{"formula": "monoclinic HfO2", "sg": "P21/c", "case": "interstitial W, charge -1, spin 1/2, about C1 symmetry, nucleus: Hf with 7 O at 2.04 to 2.23 Å, 5.24 Å from the atom with the most spin", "xc": "r²SCAN on HSE06 geometries", "remark": "hardly checked against measurements for such a metal; the isotropic part lacks core polarization", "isotropic hyperfine coupling constant of ¹⁷⁷Hf [MHz]": 11.9, "¹⁷⁷Hf dipolar HFC A_dip (A∥ = A_iso + 2A_dip) [MHz]": 1.02}